Computed values

With LDA, we obtain for 1L TaOClBr (NbOI2 prototype) with alternating Cl and Br bridges and Cl-bridged metal dimers (in a form with no polar shift, on the polar form's lattice) (remark: not checked against measurements; it has no polar well) an energy difference ΔE (this structure minus the polar one) of 0.0 meV per 8-atom cell.
With r²SCAN+rVV10, we obtain for an NbOI2-type monolayer of NbOClBr (Cl and Br on alternate bridges, with the metals paired across Cl) (in a form with the cell's two metals shifted opposite ways, on its own relaxed lattice) (remark: not checked against measurements) an energy difference ΔE (this structure minus the polar one) of 4.66 meV per 8-atom cell.
Calculations on 1L TaOFCl (NbOI2 prototype) with alternating Cl and F bridges and Cl-bridged metal dimers (in a form with no polar shift, on the polar form's lattice) with PBEsol (remark: not checked against measurements; it has no polar well) yield an energy difference ΔE (this structure minus the polar one) of 0.0 meV per 8-atom cell.
Calculations on a single layer of NbOI2-type NbOCl2 (at -1% biaxial strain, in a form with no polar shift, on the polar form's lattice) with LDA (remark: not checked against measurements; it has no polar well) yield an energy difference ΔE (this structure minus the polar one) of 0.0 meV per 8-atom cell.
With r²SCAN+rVV10, we obtain for a single layer of NbOI2-type NbOF2 (in a form that is antipolar, with alternate rows of cells reversed, on the polar form's lattice) (remark: not checked against measurements) an energy difference ΔE (this structure minus the polar one) of -6.7 meV per 8-atom cell.